Calculations on CaPb₃ [Pm-3m, no. 221] with DFT (r2SCAN) yield an E_form of -0.41 eV per atom.